Computed values

HSE06 hybrid DFT predicts that carbon on the oxygen site near the interface of a-HfO₂ on a-InGa₃Zn₂O₈ (1.9 Å into the a-InGa₃Zn₂O₈ from interface 1) (remark: one site in one model; one charge is only metastable; the glass itself may hold the carrier; includes a wider rearrangement of the stack; an unsure charge correction; this method missed its lab check) has a (+6/+4) charge transition level above the a-InGa₃Zn₂O₈ VBM of 2.88 eV. rev-vdW-DF2 gives CH₃ adsorbed on the mixed aluminum/nickel-terminated (110) face of NiAl already covered with 5.3 Al(CH₃) species per square nanometer (A = 0.94 nm²) a net Bader charge of the adsorbate of -0.72 e, a change in work function due to adsorption of 0.10 eV and a harmonic ν_max of the adsorbate of 3019 cm-1. r2SCAN meta-GGA gives a vacant O site near the interface between SiO₂ and relaxed Si₀.₇₅Ge₀.₂₅(001) (layer: amorphous SiO₂, distance from interface 1: 3.1 Å, bonded atoms: 2 Si) (remark: one site in one model; one charge is only metastable; not converged with the cell's size; the same calculation in HSE06 missed its lab check) a Fermi level position above the Si₀.₇₅Ge₀.₂₅ VBM where the stable charge state changes between +2 and +1 of -0.78 eV and a Fermi level position above the Si₀.₇₅Ge₀.₂₅ VBM where the stable charge state changes between +2 and 0 of -1.69 eV. r²SCAN+rVV10 with HSE06 band edges predicts that a zinc atom occupying an aluminum lattice site (Zn_Al) in Al₄Sb₃As (space group P-43m) (ordered alloy, under the most favorable growth conditions for the defect, Δμ_Zn = 0 eV and Δμ_Al = -0.37 eV relative to the elemental phases) (remark: not checked against measurements) has a formation energy (charge 0, Fermi level at VBM) of 0.77 eV, a formation energy (charge -1, Fermi level at VBM) of 0.90 eV and a formation energy (EF = Eg/2) of 0.19 eV.